Calculated properties

Formula  Space group  Theory  E_form [eV atom⁻¹]
CuBiO2  Immm, #71  GGA-PBEsol  -0.9